- Fm-3m Au(111)/R-3 BaSnF6(11-20) stack: r2SCAN+rVV10 (remark: this method failed a lab check: work of separation) work of separation 0.367 J/m^2
- Fm-3m Ir(100) on Pnma YScO3(100), fit 2: r2SCAN+rVV10 (remark: this method failed a lab check: work of separation) work of separation 2.13 J/m^2